First-principles data

According to PBEsol, on the structure from optB86b-vdW, of the electrons alone, Ba(IO₃)₂ [Cm] has a n_PBEsol of 1.944 and an optical birefringence from the PBEsol functional of 0.167.